With ωB97X-D3(BJ), we obtain for gaseous PhCOOH⁻ (doublet, anion of: benzoic acid) an OH group Hirshfeld spin population of 0.03, a lowest Hirshfeld spin population on one C atom that bears no H of 0.13, a highest Hirshfeld spin population on one C atom that bears no H of 0.17, a Hirshfeld spin population on the O atom not bonded to H of 0.14, a minimum Hirshfeld spin population of an individual CH moiety of -0.01 and a highest Hirshfeld spin density on any one CH group of 0.25.